DFT results

RuSc₆P₂ (space group #157), neutral ruthenium antisite on the phosphorus site (RuP), 27-atom simulation cell, with respect to the elemental phases | PET-MAD-S 1.6 (machine-learned potential) | E_form 2.81 eV
PtFe₈ (space group #139), neutral platinum antisite on the iron site (PtFe) (next to 12 Fe and 2 Pt), 27-atom simulation cell, Fe-rich chemical potentials | DFT-PBEsol | E_form 0.27 eV
Ir₇Y₄Ge₆ (space group #229), neutral yttrium antisite on the iridium site (YIr) (4-fold site), 34-atom simulation cell, with respect to the elemental phases | hybrid DFT (HSE06) (remark: doubtful: it includes the strain energy of another functional's geometry) | E_form 2.44 eV
InAu₃Sc₂ (space group #164), neutral vacancy on the gold sublattice (VAu) (next to 6 Au, 3 In and 5 Sc), 36-atom simulation cell, with respect to the elemental phases | DFT-PBEsol | E_form 1.47 eV
WNbS₃Te (space group #6), neutral tellurium antisite on the tungsten site (TeW), 36-atom simulation cell, with respect to the elemental phases | HSE06+D3(BJ) (remark: doubtful: it includes the strain energy of another functional's geometry) | E_form 3.49 eV
Mo₅Sc (space group #65), neutral vacancy on the scandium sublattice (VSc), 36-atom simulation cell, Sc-rich chemical potentials | DFT-PBEsol | E_form 3.57 eV
Pb₃S₂Se (space group #123), neutral vacancy on the lead sublattice (VPb) (next to 6 S), 24-atom simulation cell, with respect to the elemental phases | DFT (r2SCAN) (remark: doubtful) | E_form 2.87 eV
WRh5 (space group P-62m), neutral Rh vacancy (next to 9 Rh and 3 W), 36-atom cell, W-rich | MACE-MPA-0 (machine-learned potential) | E_form 1.63 eV
Rh₃IrY₂Ge₄ (space group #115), neutral vacancy on the yttrium sublattice (VY), 30-atom simulation cell, with respect to the elemental phases | PET-OMAD-S (machine-learned potential) | E_form 3.76 eV
TiCoInSe₃ (space group #11), neutral interstitial indium (Inᵢ), 36-atom simulation cell, with respect to the elemental phases | PET-OMat-S (machine-learned potential) | E_form 0.44 eV
PdPt₃Zr₂Si₄ (space group #115), neutral interstitial zirconium (Zrᵢ), 40-atom simulation cell, with respect to the elemental phases | hybrid DFT (HSE06) (remark: doubtful: it includes the strain energy of another functional's geometry) | E_form 4.21 eV
Pd₆VSb (space group #123), neutral interstitial carbon atom (Cᵢ), 32-atom simulation cell, with respect to the elemental phases | DFT-PBEsol | E_form 2.18 eV
CaCuSn (space group Pnma), neutral Sn vacancy, 24-atom cell, from the pure elements | DFT-PBEsol | E_form 2.25 eV
AgAuSb (space group #216), neutral antimony antisite on the gold site (SbAu), 24-atom simulation cell, with respect to the elemental phases | DFT (r2SCAN) | E_form 1.26 eV
AlGaZr (space group #62), neutral zirconium antisite on the gallium site (ZrGa), 24-atom simulation cell, with respect to the elemental phases | hybrid DFT (HSE06) (remark: doubtful: it includes the strain energy of another functional's geometry) | E_form 3.34 eV
ordered W₁.₅Mo₁.₅Ni (space group #99), neutral nickel antisite on the molybdenum site (NiMo) (next to 6 Mo, 4 Ni and 2 W), 32-atom simulation cell, with respect to the elemental phases | MACE-MPA-0 (machine-learned potential) | E_form -0.16 eV
In₅NAs₄ (space group #82), neutral vacancy on the indium sublattice (VIn) (next to 1 N), 30-atom simulation cell, with respect to the elemental phases | BEEF-vdW (remark: doubtful: it includes the strain energy of another functional's geometry) | E_form 2.83 eV
Ga₃Mo (space group #136), neutral gallium antisite on the molybdenum site (GaMo), 32-atom simulation cell, Ga-rich chemical potentials | r²SCAN+rVV10 | E_form 1.11 eV
ordered HgS₀.₂₅Se₀.₅Te₀.₂₅ (space group #121), neutral vacancy on the sulfur sublattice (VS), 32-atom simulation cell, with respect to the elemental phases | PET-MAD-S 1.6 (machine-learned potential) | E_form 1.94 eV
HgIn₄SeTe₂ (space group #10), neutral vacancy on the selenium sublattice (VSe), 32-atom simulation cell, with respect to the elemental phases | hybrid DFT (HSE06) (remark: doubtful: it includes the strain energy of another functional's geometry) | E_form 1.36 eV
ordered Mg₀.₄Cd₀.₂Zn₀.₄Se (space group #119), neutral cadmium antisite on the zinc site (CdZn), 30-atom simulation cell, with respect to the elemental phases | DFT-PBEsol | E_form 0.17 eV
Cu₂Au₇ (space group #189), neutral vacancy on the copper sublattice (VCu), 27-atom simulation cell, Au-rich chemical potentials | hybrid DFT (HSE06) (remark: doubtful: it includes the strain energy of another functional's geometry) | E_form 0.51 eV
PtSn₃S₇Te (space group #160), neutral vacancy on the tin sublattice (VSn), 24-atom simulation cell, with respect to the elemental phases | DFT (r2SCAN) | E_form 2.16 eV
KAgCdS2 (space group P2/c), neutral Ag-on-Cd antisite, 30-atom cell, from the pure elements | DFT (r2SCAN) | E_form 1.77 eV
ordered PtS₀.₂Se₀.₈Te (space group #156), neutral vacancy on the tellurium sublattice (VTe) (site 4 of 5), 45-atom simulation cell, with respect to the elemental phases | hybrid DFT (HSE06) (remark: doubtful: it includes the strain energy of another functional's geometry) | E_form 1.11 eV
Ni₂Y₅As (space group #69), neutral interstitial yttrium (Yᵢ), 32-atom simulation cell, with respect to the elemental phases | optPBE-vdW (remark: doubtful: it includes the strain energy of another functional's geometry) | E_form 3.52 eV
CoIn8 (space group P31m), neutral In vacancy (next to 9 In), 27-atom cell, In-rich | r²SCAN+rVV10 | E_form 1.09 eV
PbCd3SeTe3 (space group Pmm2), neutral Pb vacancy, 32-atom cell, from the pure elements | PET-MAD-S 1.6 (machine-learned potential) | E_form 1.75 eV
ordered BiSbS₀.₅Te₂.₅ (space group #8), neutral antimony antisite on the tellurium site (SbTe) (site 5 of 5), 30-atom simulation cell, with respect to the elemental phases | rev-vdW-DF2 | E_form 0.62 eV
Sc₂Se₃ (space group #163), neutral interstitial oxygen atom (Oᵢ), 40-atom simulation cell, Se-rich chemical potentials | DFT-PBEsol | E_form -1.66 eV
ordered In₀.₅Ga₀.₂₅Al₀.₂₅P (space group #6), neutral vacancy on the indium sublattice (VIn) (site 2 of 4), 32-atom simulation cell, with respect to the elemental phases | PET-MAD-S 1.6 (machine-learned potential) | E_form 4.25 eV
Ga₄Zr₈CN₃ (space group #164), neutral vacancy on the nitrogen sublattice (VN) (site 1 of 2), 48-atom simulation cell, with respect to the elemental phases | DFT (r2SCAN) | E_form 4.69 eV